At the r²SCAN+rVV10 level, the etch step (*O)Si(CH3)3 + HF(g) + MeOH(g) → (*O)SiF(CH3)2 + CH3OH(g) + CH4(g) (HF replacing CH3, with MeOH as the proton's relay) on methyl-capped low-cristobalite SiO2(101) with 2.4 trimethylsiloxyl groups and 2.4 OH per nm² (surface area of 1.63 nm² per cell) (remark: not checked against measurements) shows a combined adsorption energy of the two reactant molecules before reaction (negative = exothermic) of -1.35 eV, an overall reaction energy, separated reactants to separated products of -1.84 eV, an E_rxn at the best site found, isolated reactants to isolated products of -2.02 eV and a reaction energy with products still adsorbed, relative to the separated reactants of -2.79 eV. According to RPBE//r²SCAN+rVV10, the etch step (*N)3Si(NH2) + HF(g) + NH3(g) → (*N)2SiF(NH2) + *NH + NH3(g) (HF breaking the Si-N back bond, with NH3 as the proton's relay) on amorphous Si3N4 substrate covered with NH2 at 4.3 per nm² and NH at 4.3 per nm² (reacting Si initially has N nearest neighbors at 1.72, 1.75, 1.77 and 1.77 Å and loses its bond to the one at 1.77 Å, 1.16 nm² cell) (remark: not checked against measurements; one patch of a glass that a learned potential made; one site of one small amorphous model; the surface is metastable, as it has a lower form) has a combined adsorption energy E_ads of both molecules in the pre-reaction complex (negative if favourable) of -0.73 eV.